{"formula": "amorphous SiO2 with 4.1 OH per nm²", "case": "RuO4 adsorbed on a full inhibitor layer of CF3COOH (bound by CF3COOH + OH* → C2O2F3* + H2O; 3.4 per nm²), 1.45 nm² cell", "xc": "HSE06-D3(BJ)//r2SCAN+rVV10", "remark": "not checked against measurements; one patch of a glass that a learned potential made; the slab has a lower form", "energy of molecular adsorption, with negative values meaning bound [eV]": -0.39}
{"formula": "an O vacancy holding one H in amorphous In-Zn oxide (In:Zn = 2:1)", "case": "mean over sites", "xc": "HSE06 + transition-state theory with r2SCAN prefactors", "remark": "a learned potential made the glass; not checked against measurements; in r2SCAN it would probably ionise first at some sites", "log10 of the hop rate (s⁻¹) for the lowest-barrier jump of metal-bound H to form a hydroxyl, charge state +1, 100 °C": -2.0, "log10 of the hop rate (s⁻¹) for the lowest-barrier jump of metal-bound H to form a hydroxyl, charge state +1, 250 °C": 2.3, "log10 of the hop rate (s⁻¹) for the lowest-barrier jump of metal-bound H to form a hydroxyl, charge state +1, 400 °C": 4.7}
{"formula": "4H polytype of BaCeO3", "case": "stress-free", "xc": "r2SCAN+rVV10", "remark": "not checked against measurements; the 4H hexagonal cell's phonons weren't tested", "total energy referenced to the perovskite polymorph [meV per formula unit]": 698.8}
{"formula": "surface-bound CH3N(CH2)CHCH(CH3)O on silicon-terminated NiSi2(111)", "xc": "r2SCAN+rVV10//rev-vdW-DF2", "remark": "the same calculation in rev-vdW-DF2 missed its lab check", "reaction energy of formation from gaseous CH4, NH3, H2O and H2 [eV]": 3.96}
{"formula": "stepped Si(001)-(2×1) with rebonded SB steps, H-terminated except at the reaction site", "case": "reaction C2H2(g) → C2H2* (addition to dangling bonds; one C atom bonds to each site) at the two atoms of the upper terrace's last dimer (bare Si and bare Si), 4.73 nm² cell", "xc": "HSE06-D3(BJ)//r2SCAN+rVV10", "remark": "not checked against measurements", "reaction energy with the separated reactants as the zero of energy, to the product [eV]": -3.17}
{"formula": "amorphous In-Ga-Zn oxide (In:Ga:Zn = 5:1:6)", "case": "O atom (bonded to 1 In and 2 Zn; 3.16 Å from the defect) at an O vacancy holding one H (charge -1; as H on metal; the missing O was bonded to 1 In, 1 Ga and 1 Zn; nearest metals Ga at 1.6 Å, In at 2.2 Å, Zn at 2.9 Å, In at 3.3 Å and In at 3.5 Å)", "xc": "LAK on r2SCAN geometries", "remark": "such values missed their lab check; a learned potential made the glass; it may ionize in a larger cell; metals trap two of the electrons, and in HSE06 such forms are almost never as stable as charge +1", "¹⁷O quadrupolar coupling constant C_Q [MHz]": 4.36}
{"formula": "gaseous HfCp(NH2)", "case": "name: amido(cyclopentadienyl)hafnium", "xc": "B2GP-PLYP-D3(BJ)//ωB97X-D3(BJ)", "remark": "not checked against measurements; spin-contaminated", "electron affinity (vertical) [eV]": 0.21, "adiabatic electron affinity [eV]": 0.27, "anion VDE [eV]": 0.28}
{"formula": "t-phase Hf0.5Zr0.5O2 (space group P42/nmc) with 6.25 cation% Ti", "case": "clamped to the polar phase's (001) plane at 0% biaxial strain, in its own lowest orientation, one quasi-random Hf15Zr15Ti2O64 cell", "xc": "r2SCAN", "remark": "the same calculation in r2SCAN+rVV10 missed its lab check; the tetragonal cell is distorted, and is tetragonal only on average", "average clamped static dielectric constant": 42.2, "out-of-plane static dielectric constant (constant strain, c axis in plane)": 57.9, "minimum principal value of the static relative permittivity tensor at fixed strain": 18.2, "intermediate principal clamped static permittivity ε^S": 50.1, "largest principal static relative permittivity ε^S": 58.4}
{"formula": "reduced-density amorphous InGaZnO4 (ρ = 4.75 g cm⁻³)", "case": "O atom (bonded to 1 In and 2 Zn; 2.84 Å from the defect) at interstitial H (charge -1; as H on metal; nearest metals Zn at 1.7 Å, In at 1.9 Å, In at 3.4 Å, Zn at 3.5 Å and Ga at 3.5 Å)", "xc": "r2SCAN", "remark": "not checked against measurements; a learned potential made the glass; usually not the lowest form at this charge; includes a lasting rearrangement of the glass; without the cell's charged background, about 0.2 eV higher per unit of positive charge; with the core hole its sign may differ", "O 1s binding energy shift in the initial-state approximation, relative to the O mean in the pristine film [eV]": -0.70, "ΔE_B(O 1s, initial state) with respect to the same site in the defect-free cell [eV]": -0.08}
{"formula": "gas-phase dissociative electron attachment e⁻ + CMe4 → tBu⁻ + CH3", "case": "parent molecule: neopentane", "xc": "r2SCAN-D4//ωB97X-D3(BJ)", "remark": "not checked against measurements", "thermochemical threshold at 0 K [eV]": 3.45}
{"formula": "wurtzite GaN", "sg": "P63mc", "case": "Tc on Ga's site, net spin 2 μB at charge +2 and 1 μB at charge +1", "xc": "HSE06", "remark": "such energies were too low in their lab check", "vertical emission energy for recombination of a conduction band electron with the defect in charge state +2 [eV]": 1.18, "vertical defect-to-conduction-band transition energy, initial charge +1 [eV]": 2.24, "vertical optical emission energy, defect to valence band, charge +1 before capture [eV]": 0.97, "optical ionization energy (vertical) for hole detrapping from charge +2 [eV]": 2.03}
{"formula": "gas-phase unimolecular decomposition of the PbOF cation to PbF + O⁺", "xc": "ωB97M-V//ωB97X-D3(BJ)", "remark": "not checked against measurements; a ground state's spin is unsure", "dissociation energy (T = 0 K) [eV]": 6.69}
{"formula": "cubic Rh", "sg": "Fm-3m", "case": "Co diffusion by exchange with a vacancy, on Rh's site, paired with a vacancy of Rh", "xc": "r2SCAN", "Bader charge of Co in the lowest-energy configuration [e]": 0.49, "magnetic moment of Co in the lowest-energy state [μB]": 2.14, "relaxation volume Ω_rel of the lowest-energy state [Å³]": -6.7, "shortest Co-Rh distance in the lowest-energy state [Å]": 2.66}
{"formula": "Mg atom dissolved interstitially in amorphous In2O3", "case": "charge +2, mean over cells", "xc": "r2SCAN", "remark": "not checked against measurements; a learned potential made the glass", "activation barrier for moving 10 Å from the ground-state site [eV]": 2.04}
{"formula": "unimolecular gas-phase decomposition of HfCl(OH)3 to HfCl(OH)2 + OH", "xc": "r2SCAN-D4//ωB97X-D3(BJ)", "remark": "not checked against measurements", "dissociation energy at 0 K [eV]": 5.56}
{"formula": "free-standing (10-10) film of 4 cation layers cut from hexagonal (P-3m1) La2O3", "case": "indexed on a 3.9 × 3.9 × 6.1 Å cell, bare", "xc": "PBEsol on r2SCAN+rVV10 geometries", "remark": "not checked against measurements; it may have no barrier to the lower form; only metastable", "E_surf (mean of both faces) [J/m^2]": 1.39, "energy relative to the bulk hexagonal (P-3m1) phase [meV per cation]": 515.9, "size of the vacuum-level shift from one face to the other [eV]": 0.03}
{"formula": "wurtzite AlN", "sg": "P63mc", "case": "interstitial O, charge -1, spin 1/2, about Cs symmetry, nucleus: Al with 4 N at 1.84 to 1.89 Å, 3.68 Å from the atom with the most spin, mean of 2 alike", "xc": "r2SCAN on HSE06 geometries", "remark": "this charge is never the stable one", "²⁷Al nuclear quadrupole coupling constant (NQCC) [MHz]": -2.50, "spin density integrated over the atom's Voronoi cell [electrons]": 0.006}
{"formula": "the gas-phase reaction AlH(CH3)Cl → AlHCl + CH3", "xc": "a collision-limit estimate on ωB97M(2)//PBE0-D3(BJ) with Lindemann falloff", "remark": "not checked against measurements", "lg(k_upper / s⁻¹) at 300 °C, 100 Pa of N2": -15.0}
{"formula": "gas-phase dissociative ionization e⁻ + AlCl2(dmae) → AlCl(dmae)⁺ + Cl + 2 e⁻", "case": "dmae: 2-dimethylaminoethoxo", "xc": "PBE0-D3(BJ)//ωB97X-D3(BJ)", "remark": "not checked against measurements", "thermochemical threshold at 0 K [eV]": 10.94}
{"formula": "2H-MoS2", "case": "substitutional Rh on the Mo site (RhMo)", "xc": "r2SCAN+rVV10", "net atomic charge of Rh from Bader analysis, defect charge state -1 [e]": 0.35, "net atomic charge of Rh from Bader analysis, defect charge state -2 [e]": 0.36}
{"formula": "4H-SiC", "sg": "P6_3mc", "case": "C vacancy neighboring a Si vacancy (VC–VSi), 4H polytype, charge -3, spin 1/2, on the hexagonal site of C and the quasi-cubic site of Si, about Cs symmetry, nucleus: C with 4 Si at 1.88 to 1.90 Å, 1.9 Å from the atom with the most spin, mean of 2 alike", "xc": "HSE06", "principal ¹³C hyperfine coupling constant of smallest magnitude [MHz]": 10.8, "intermediate-magnitude principal value of the ¹³C hyperfine tensor [MHz]": 11.1, "largest-magnitude principal value of the ¹³C hyperfine tensor [MHz]": 20.8, "core-polarization contribution to the ¹³C isotropic hyperfine coupling constant [MHz]": -2.47}
{"formula": "bare cubic TaN(100), distorted", "xc": "r2SCAN on r2SCAN+rVV10 geometries", "remark": "the thin slab distorts; the surface is metastable, as it has a lower form", "vacuum work function [eV]": 3.28}
{"formula": "reaction Mo((CH3)3CN)2(N(CH3)2)2* → Mo((CH3)3CN)(N(CH3)2)2* + (CH3)3CN* on Mo(110) precovered with 2.3 (CH3)3CN per nm²", "case": "1.75 nm² cell", "xc": "harmonic transition-state theory on RPBE//rev-vdW-DF2", "remark": "may be too fast, as any rise to the separated fragments isn't counted; the reactant is unbound in this method, so this means little", "log₁₀ of the forward rate constant k_f (s⁻¹) at 200 °C": 2.2, "log₁₀ of the forward rate constant k_f (s⁻¹) at 300 °C": 4.0, "log₁₀ of the forward rate constant k_f (s⁻¹) at 400 °C": 5.3}
{"formula": "(111)-oriented CoSi2 with a bare surface ending in the atomic planes Si, Co, Si", "case": "surface Co atom (bonded to 7 Si, and to N of the adsorbate; 1.3 Å below the adsorbate-free surface's top heavy atom) beside intact adsorbed NO, coverage 0.91 per nm²", "xc": "r2SCAN on r2SCAN+rVV10 geometries", "Co Bader charge (ground state) [e]": -0.76, "q_Bader(Co) with the core hole (hole charge included) [e]": -0.51}